UCoSn (P-62m) | r2SCAN | average interband ε₂ between 800 and 2500 nm: 27
Pd3Si (C2/m) | r2SCAN | average Bader volume of Pd: 15.9 Å³ | average Bader volume of Si: 10.2 Å³
Ca2CoIr3 (R-3m) | r2SCAN | interband imaginary permittivity ε″ at 3 eV: 11 | interband imaginary permittivity ε″ at 5 eV: 6.1
Zr3V4Fe2 (P-1) | r2SCAN | Zr 4d orbital occupancy per atom: 3.2 | mean energy of the filled zirconium 4d states measured from the Fermi level: -1.58 eV | V 3d orbital occupancy per atom: 3.9 | mean energy of the filled vanadium 3d states measured from the Fermi level: -1.44 eV | Fe 3d orbital occupancy per atom: 6.8 | mean energy of the filled iron 3d states measured from the Fermi level: -2.37 eV
ScTl (P4/mmm) | r2SCAN | maximum ρλ over the transport axes: 21.5 ×10⁻¹⁶ Ω m²
HfSnMoO6 (P4_2nm) | r2SCAN | separation of the two highest valence bands in the VBM spin channel: 0.00 eV
CuRhS2 (R-3m) | r2SCAN | VB1–VB2 splitting: 0.00 eV
Na2MnSiO4 (sodium manganese silicate) (Pc) | r²SCAN+U | elastic stiffness constant C46: 0.3 GPa